Simulation summary

DFT (r2SCAN) gives the recoil ejection of N from the surface of N/Cu(111) at a coverage of 6.1 atoms/nm² (N atom 0.16 Å below the topmost atom, with 4 N-Cu bonds to the surface, recoil along the outward surface normal, 0.66 nm² cell, 0 K) a mean length of its N–Cu bonds with the surface prior to the kick of 1.86 Å, a net Bader charge of the kicked nitrogen atom prior to recoil of -1.08 e and a mean Bader charge ⟨q_Cu⟩ of its bonding partners before the recoil of 0.44 e.